Within r²SCAN, AgLa3O6 in P2/m is found to have a volume of 15 Å³/atom.